Computed values

Crystal & Symmetry & Case & Functional & Average DOS within approximately ±0.4 eV of the Fermi level [states/eV per atom] \\
\hline
NbWAl$_{6}$ & P4/mmm, No. 123 & neutral Al vacancy defect (next to 8 Al, 2 Nb and 2 W), 32-atom supercell & DFT-r2SCAN & 0.213 \\